Simulation summary

## wurtzite GaN alloyed with Ca and Ti at 12.5% and 12.5% of the cation sites, respectively, unstressed single-domain crystal, disorder represented by a single Ga36Ca6Ti6N48 quasirandom cell
r²SCAN results
remark: the same calculation in r2SCAN+rVV10 missed its lab check
piezo coefficient d33: 5.8 pm/V
piezo coefficient d31: -2.3 pm/V
piezo coefficient d15: -3.2 pm/V
substrate-clamped piezoelectric response d33,f along c: 3.95 pm/V

## solution-phase reaction HF + [MoOF5(OH)]²⁻ → H2O + [MoOF6]²⁻ (solvent: water)
r²SCAN-D4/SMD//B3LYP-D4 with 12 explicit outer waters results
remark: not checked against measurements, and ωB97M-V/SMD's mean absolute error on binding constants is 1.8 log units
log_10 K (25 °C): 3.2

## 180° domain wall parallel to (10-10) in Al0.417In0.583N (wurtzite, P6_3mc), zigzag IDB*, single disorder realization, 216 sites
r²SCAN+rVV10 results
a-axis length of the single-domain crystal: 3.343 Å
c-axis lattice constant of the single-domain state: 5.425 Å

## bond scission of adsorbed CHCC that gives CH* and C2* on the Si-terminated (10-12) surface of TaSi2
harmonic transition-state theory on RPBE//rev-vdW-DF2 results
remark: the surface itself rearranges
log10 kf(200 °C) in s⁻¹: -2.0
log10 kf(300 °C) in s⁻¹: 0.6
log10 kf(400 °C) in s⁻¹: 2.5